{"compound": "TmH3", "space_group": "P63/mmc, hexagonal", "method": "MS1", "magnetic moment per atom [μB/atom]": 0.5}
{"compound": "NbMnRu2", "space_group": "C2/m, monoclinic", "method": "LDA", "magnetic moment per atom [μB/atom]": 0.9}
{"compound": "PtPd2Ni4", "space_group": "R3m, rhombohedral", "system": "(11-20) surface, 4.0 Å thick", "method": "PBEsol", "magnetic moment per atom [μB/atom]": 0.6}
{"compound": "Fe3Ir8", "space_group": "C2/m", "system": "(100) surface, 8.1 Å film", "method": "PBEsol", "magnetic moment per atom [μB/atom]": 0.7}